Computed values

Task: estimate the LDA result for a neutral indium antisite on the arsenic site (site 1 of 5) in In2Ga2BAs5 (Cm) (50 atoms per supercell).
Answer: M_tot per cell 0.000 μB and max. atomic spin moment m_s 0.000 μB

Task: estimate the PBEsol result for the (11-20) surface of Ni3Fe (R-3m) (4.9 Å film).
Answer: net magnetic moment μ 1.20 μB per atom

Q: What does r²SCAN+D3(BJ) give for the (100) surface of rubidium palladium hydride (Rb2PdH4) (P42/mnm) (11.6 Å slab)?
A: The calculated E_gap is 3.19 eV.

Q: What does HSE06 give for Na9TaV2Te12 (P3m1)?
A: The formation energy from the elements is -0.69 eV/atom.

Q: What does r2SCAN give for Li4Si2SeS5 (Cm)?
A: The Hill shear modulus is 18.33 GPa, the Hill Young's modulus E_H is 47.36 GPa, the highest Γ-point phonon frequency of the simulation cell is 588.8 cm⁻¹, the mixing energy relative to Li2SiS3 and Li2SiSe3 in the Cmc21 structure is 0.823 meV per atom, the Poisson's ratio (Voigt–Reuss–Hill average) is 0.292 and the v_L (polycrystal) is 5.316 km s⁻¹.

Task: estimate the PBEsol result for Sn substituting for Ge in Sr2GeO4 (P21/c) (1 in 4).
Answer: calculated largest gap near E_F 3.104 eV and calculated E_LUMO − E_HOMO 3.104 eV

Q: What does HSE06 give for In3Al2GaAs3Sb3 (P31m)?
A: The hole effective mass (harmonic mean over directions) is 0.143 mₑ and the mixing energy relative to InGaAsSb and InAlAsSb in the P3m1 structure is 0.801 meV per atom.

Q: What does HSE06 give for barium calcium germanide (BaCaGe) (Pnma)?
A: The calculated minimum direct band gap is 0.691 eV.